Computed values

Compound; Space group; Case; Method; Remark; Result
GeBi2Te4; -; sheet; optB88-vdW; doubtful; CBM depth below vacuum 5.23 eV
FeCoNi2 intermetallic; Pmmm; keeping the FeCoPt2 lattice; DFT (r2SCAN); -; net magnetic moment μ 1.64 μ_B/atom
β-cobalt metal; -; -; TPSS; doubtful; density of states N(E) averaged over approximately EF ± 0.4 eV 2.256 states/eV per atom
SnPbSi (tin lead silicide); P3m1; -; PET-MAD-S 1.6 (machine-learned potential); -; "shear modulus (VRH average) 17.97 GPa; aggregate Young's modulus Y (VRH) 47.41 GPa; C11 62.03 GPa; C12 27.15 GPa; C13 35.04 GPa; C33 82.17 GPa"